rocksalt LiI by revPBE => lattice parameter along the a axis 6.127 angstrom; vs expt.: a = 6 Å (rock salt, X-ray diffraction)